Computed values

crystal; space group; system; method; remark; result
bismuth sesquioxide; Fd-3m, cubic; ion: O, by: vacancy, charge: -2, directions: 1; r2SCAN (on a learned potential's structures, which DFT didn't relax again where its forces were small, with any size correction from that potential's own relaxations); here with no correction for the supercell's size; migration barrier for O²⁻ by vacancies along the easiest path 0.32 eV
niobium(IV) selenide; P-62c, hexagonal; -; r2SCAN+rVV10; -; E_exf per unit area 18.1 meV/Å²
KNa3Be4Sb4; P-3m1, trigonal; -; the study of doping limits (r2SCAN, against HSE06's band edges); -; "p-type doping limit above the VBM -0.63 eV; n-type dopability limit below the conduction-band minimum (CBM) 0.10 eV"
LaReIrSi2; I-4m2, tetragonal; -; DFT-r2SCAN; -; mean formation energy of a set of vacancies 2.53 eV
BiAl3Te6; C2/m; -; r2SCAN+rVV10; -; E_f -0.41 eV/atom
Sc6Ir2O; P21/c; -; DFT-r2SCAN; -; "crystal density 6.65 g/cm^3; energy relative to the most stable decomposition products 35 meV/atom; cohesive energy (E_coh) 5.88 eV/atom; DOS(E_F) 0.72 per eV per atom"
CsAg2Cd4; I4/mcm, tetragonal; -; r2SCAN+rVV10; -; K_0 45 GPa
WReBe3Si; P6_3mc, hexagonal; (11-20) surface; DFT-r2SCAN; -; workfunction 4.86 eV
bismuth arsenide; R3, rhombohedral; no spin; r2SCAN+rVV10; -; "crystal density 7.86 g/cm^3; cohesive energy (E_coh) 2.76 eV/atom; DOS(E_F) 0.142 per eV per atom"
Zn4Se3Cl2; Pmn2_1, orthorhombic; -; r2SCAN+rVV10; -; volume per atom 23.3 A^3/atom
CsLuAu2Sb2; P63/mmc; -; DFT-r2SCAN; -; "crystal density 8.70 g/cm^3; energy relative to the most stable decomposition products -29 meV/atom; cohesive energy (E_coh) 3.57 eV/atom; DOS(E_F) 0.21 per eV per atom"
Mg13In4Al12; I-43m; -; DFT-r2SCAN; -; magnetization M 0.00 μB/atom